Computed values

| Crystal | Method | Shortest Cu–Al bond length between adsorbate and surface [angstrom] | Shortest copper-copper bond from adsorbate to surface [angstrom] | Shortest C–Al bond length between adsorbate and surface [angstrom] | Intramolecular Cu–P bond length of the adsorbed species [angstrom] | Intramolecular C–P bond length of the adsorbed species [angstrom] | Intramolecular Cu–C bond length of the adsorbed species [angstrom] |
|---|---|---|---|---|---|---|---|
| Cu(cyclo[CCHCHCHCH])(P(CH3)3) adsorbed on Al/Cu-terminated η2-CuAl(001) (axes b < c < a) | rev-vdW-DF2 | 2.44 | 2.59 | 2.07 | 2.22 | 1.83 | 2.14 |